DFT results

Calculations on Au4 Cu16 In3 Tb1 (#215) with r²SCAN yield a ΔH_f of -0.12 eV atom⁻¹.
Calculations on Ca3 Ni1 O32 V12 (#12) with r2SCAN+U yield a ΔH_f of -2.50 eV atom⁻¹.
Calculations on La2 Mo2 O9 (#1) with r²SCAN yield a ΔH_f of -2.88 eV atom⁻¹.
With r²SCAN, we obtain for Ni1 Sc1 Y2 (#62) a ΔH_f of -0.20 eV atom⁻¹.
Calculations on Cd3 Se16 V1 Zn12 (#160) with r²SCAN yield a ΔH_f of -0.80 eV atom⁻¹.
Calculations on Mn1 Ni2 Te3 (#11) with r²SCAN yield a ΔH_f of -0.29 eV atom⁻¹.
With r²SCAN, we obtain for Al8 N1 Sb7 (#216) a ΔH_f of -0.19 eV atom⁻¹.
Calculations on Ge1 La1 Mn2 N1 (#63) with r2SCAN+rVV10 yield a ΔH_f of -0.92 eV atom⁻¹.
Calculations on MnPd2 (Pnma) with r²SCAN yield a ΔH_f of -0.46 eV atom⁻¹.
With r²SCAN, we obtain for B1 Mg2 (#164) a ΔH_f of -0.08 eV atom⁻¹.
With HSE, we obtain for Au4 Bi2 O5 (#52) a ΔH_f of -0.40 eV atom⁻¹.
With r2SCAN+rVV10, we obtain for N8 Te6 (#225) (non-spin-polarized) a ΔH_f of 1.04 eV atom⁻¹.
Calculations on wurtzite-derived Mg2PN3 with HSE06+D3 yield a ΔH_f of -1.15 eV atom⁻¹.
With r2SCAN+rVV10, we obtain for Ge1 Mn5 Si2 (#63) a ΔH_f of -0.34 eV atom⁻¹.
Calculations on B2 Hf1 Nb1 (#38) with r²SCAN yield a ΔH_f of -0.82 eV atom⁻¹.
Calculations on Ge1 In1 Se1 (#166) with r²SCAN yield a ΔH_f of -0.45 eV atom⁻¹.